DFT results

Within r2SCAN+rVV10 and r2SCAN, MgBa$_{2}$P$_{2}$ [No. 36] is found to have a highest longitudinal piezoelectric constant e of 0.36 C/m², a max. longitudinal piezo coefficient d of 11.0 pC/N, a highest piezoelectric d constant for shear deformation of 20.2 pC/N, an abs(d$_{h}$) of 0.3 pC/N, a maximum g$_{33}$ over all directions of 76.3 mV m/N and a largest squared thickness coupling factor of 1.5 %.
Within DFT (r2SCAN), BaTa2O6 [P-31m] (at 300 K) is found to have a third-order anharmonic force in classically sampled thermal configurations as a percent of the harmonic force of 14, a percentage share of four-phonon interactions in the scattering of heat-conducting phonons of 16 and a wave-like tunneling share of κ$_{L}$ in percent of 8.
Within r2SCAN + SOC, conduction electrons in AlGaO$_{2}$ [No. 166] (remark: The undoped crystal's own electrons and holes change the coefficient by 10 μV/K or more up to 10²⁰ per cm³ at 300 K, up to 10²⁰ at 600 K and up to 10²⁰ at 900 K, and the second set's often at heavier doping and lower temperature too. Those values, of which some even have their sign reversed, hang on the overlap, and on giving electrons and holes the same relaxation time. r2SCAN can close a real gap. HSE06 gives these bands a gap of 0.08 eV) is found to have a thermoelectric power at 300 K and a carrier density of 1e+18 cm⁻³ of 71 μV/K, a thermoelectric power at 300 K and a carrier density of 1e+19 cm⁻³ of 61 μV/K, a thermoelectric power at 300 K and a carrier density of 1e+20 cm⁻³ of -73 μV/K and a thermoelectric power at 300 K and a carrier density of 1e+21 cm⁻³ of -46 μV/K.
Within DFT (r2SCAN), antiperovskite AlLa$_{3}$N is found to have a superconducting gap parameter Δ of 0.017 meV, a λ$_{L}$ of 70 nm, a coherence length of 4400 nm, a γ (with electron-phonon mass enhancement) of 7.3 mJ/(K² mol of formula units), a spin-summed Fermi-level DOS of 0.45 per eV per atom and a free-carrier plasma frequency of 3.3 eV.
Within DFT (r2SCAN), Pt2NiGe [Fmmm] is found to have a platinum phonon band centre of 110 cm⁻¹, a nickel phonon band centre of 175 cm⁻¹ and a germanium phonon band centre of 162 cm⁻¹.
Within r2SCAN+U, CoPdTeO6 [P-31c] (at 600 K) is found to have a 50% thermal conductivity accumulation frequency of 81 cm⁻¹ and a 90% thermal conductivity accumulation frequency of 210 cm⁻¹.
Within DFT (r2SCAN), CaSiP$_{2}$ [No. 92] (at 600 K) is found to have a 50% thermal conductivity accumulation frequency of 57 cm⁻¹ and a 90% thermal conductivity accumulation frequency of 188 cm⁻¹.
erbium vanadate [No. 88] was studied in DFT (r2SCAN), where its static ε$_{r}$ equals 15.5.